DFT results

## amorphous InGaZnO4 (cooled at 270 K/ps), Ga atom (bonded to 5 O at 1.90 to 2.03 Å), defect-free, quenched sample 1
r²SCAN with semicore states results
remark: such values missed their lab check; a learned potential made the glass
NQCC C_Q for Ga-71: 9.1 MHz